| compound | space group | system | method | remark | result |
|---|---|---|---|---|---|
| Rh3Zn2As | P-3m1 | - | r2SCAN | - | mean density of states in a window of roughly ±0.2 eV centred on EF 0.394 states/eV per atom |
| ZrGa | Cmcm | on the lattice of ZrSi | r2SCAN | - | mean density of states in a window of roughly ±0.2 eV centred on EF 0.537 states/eV per atom; average electron speed at the Fermi level 4.538 10⁵ m/s |
| orthorhombic Mg3RuPd2InGa2 | Amm2 | - | AM05 | - | mean density of states in a window of roughly ±0.2 eV centred on EF 0.356 states/eV per atom |
| cubic AlCo3 | Pm-3m | under biaxial strain of -1.5% in the (001) plane | PBEsol | - | mean density of states in a window of roughly ±0.2 eV centred on EF 1.598 states/eV per atom; average electron speed at the Fermi level 1.585 10⁵ m/s; spin polarisation in the vicinity of the Fermi level -74.97 %; largest atomic spin magnetic moment 1.329 Bohr magnetons; magnetocrystalline anisotropy K per atom (K > 0 for an easy axis) -0.035 meV/atom; MAE density (easy axis if positive) -0.518 MJ/m³ |
| orthorhombic Ni2MoGe2Si4 | C222 | constrained to the Ti2MoGe2Si4 lattice | r2SCAN | - | mean density of states in a window of roughly ±0.2 eV centred on EF 0.562 states/eV per atom |
| AlPd6Te | P4/mmm | on the lattice of ScPd6Te | r2SCAN-L | - | mean density of states in a window of roughly ±0.2 eV centred on EF 0.659 states/eV per atom |
| monoclinic Ni3Au3Sn2 | Pm | under biaxial strain of -0.8% in the (001) plane | rSCAN | - | mean density of states in a window of roughly ±0.2 eV centred on EF 0.489 states/eV per atom |
| orthorhombic RuCo | Pmma | constrained to the RuIr lattice | r2SCAN | - | mean density of states in a window of roughly ±0.2 eV centred on EF 1.266 states/eV per atom; average electron speed at the Fermi level 2.740 10⁵ m/s; spin polarisation in the vicinity of the Fermi level -12.58 %; largest atomic spin magnetic moment 1.961 Bohr magnetons |
| hexagonal Pd5Mg | P-62m | - | r2SCAN | - | mean density of states in a window of roughly ±0.2 eV centred on EF 1.116 states/eV per atom; GH 47.07 GPa; E_Hill 128.2 GPa; elastic stiffness c11 221.3 GPa; elastic stiffness c12 130.6 GPa; elastic stiffness c13 114.7 GPa |
| Sb2InSn | P4/mmm | -3% biaxial strain in the (001) plane, other dimensions held | optB88-vdW | doubtful: the k-mesh, or the interpolation on it, may be too coarse | mean density of states in a window of roughly ±0.2 eV centred on EF 0.546 states/eV per atom; average electron speed at the Fermi level 8.387 10⁵ m/s |
| trigonal CrW3C2N2 | P3m1 | - | PBEsol | - | mean density of states in a window of roughly ±0.2 eV centred on EF 0.338 states/eV per atom |
| tetragonal MoNi5Al4 | P4/mmm | under biaxial strain of +1% in the (001) plane | r2SCAN | - | mean density of states in a window of roughly ±0.2 eV centred on EF 0.612 states/eV per atom; strain-induced change in total energy 1.075 meV/atom; mean in-plane stress σ∥ (positive = tensile) 1.675 GPa |
| SrNiRuGe2 | I-4m2 | +0.8% biaxial strain in the (100) plane | r2SCAN | - | mean density of states in a window of roughly ±0.2 eV centred on EF 0.326 states/eV per atom; strain-induced change in total energy 0.980 meV/atom; mean in-plane stress σ∥ (positive = tensile) 1.127 GPa |
| monoclinic ScTaCoSi2 | C2/m | constrained to the ScZrCoSi2 lattice | N12 | - | mean density of states in a window of roughly ±0.2 eV centred on EF 0.734 states/eV per atom |
| tetragonal La2Mn3ZnSi4 | P-4m2 | spin-unpolarized | r2SCAN | - | mean density of states in a window of roughly ±0.2 eV centred on EF 1.017 states/eV per atom |
| tetragonal Mg2Zr2Mn | I4/mmm | -3% uniaxial deformation along [110], cell otherwise fixed | r2SCAN | - | mean density of states in a window of roughly ±0.2 eV centred on EF 0.667 states/eV per atom |